Computed values

[r2SCAN] cubic Sc2Co21B6 (space group Fm-3m): mean Bader basin volume V_Bader of Sc = 9.4 Å³, mean Bader basin volume V_Bader of Co = 10.8 Å³, mean Bader basin volume V_Bader of B = 7.6 Å³
[r2SCAN] hexagonal BaAu2Al (space group P63/mmc): mean Bader basin volume V_Bader of Ba = 29.0 Å³, mean Bader basin volume V_Bader of Au = 30.9 Å³, mean Bader basin volume V_Bader of Al = 12.3 Å³
[r2SCAN] orthorhombic CsNaTiF6 (space group Pbcm): mean Bader basin volume V_Bader of Cs = 35.4 Å³, mean Bader basin volume V_Bader of Na = 8.1 Å³, mean Bader basin volume V_Bader of Ti = 6.4 Å³, mean Bader basin volume V_Bader of F = 16.4 Å³
[r2SCAN] trigonal CaMgPt2Ge2 (space group P-3m1): mean Bader basin volume V_Bader of Ca = 13.9 Å³, mean Bader basin volume V_Bader of Mg = 5.4 Å³, mean Bader basin volume V_Bader of Pt = 27.5 Å³, mean Bader basin volume V_Bader of Ge = 19.3 Å³
[r2SCAN] cubic RuIrGaAl (space group F-43m): mean Bader basin volume V_Bader of Ru = 17.8 Å³, mean Bader basin volume V_Bader of Ir = 21.3 Å³, mean Bader basin volume V_Bader of Ga = 10.1 Å³, mean Bader basin volume V_Bader of Al = 4.5 Å³
[r2SCAN] TaFe2Pt8 (space group C2/m): mean Bader basin volume V_Bader of Ta = 11.5 Å³, mean Bader basin volume V_Bader of Fe = 9.8 Å³, mean Bader basin volume V_Bader of Pt = 16.8 Å³
[r2SCAN+rVV10] rhombohedral FrSbO3 (space group R-3): mean Bader basin volume V_Bader of Fr = 43.5 Å³, mean Bader basin volume V_Bader of Sb = 9.4 Å³, mean Bader basin volume V_Bader of O = 16.5 Å³
[r2SCAN+rVV10] triclinic C24H31KN4O16 (space group P-1): mean Bader basin volume V_Bader of K = 19.3 Å³, mean Bader basin volume V_Bader of C = 8.4 Å³, mean Bader basin volume V_Bader of O = 15.3 Å³, mean Bader basin volume V_Bader of N = 6.9 Å³, mean Bader basin volume V_Bader of H = 6.3 Å³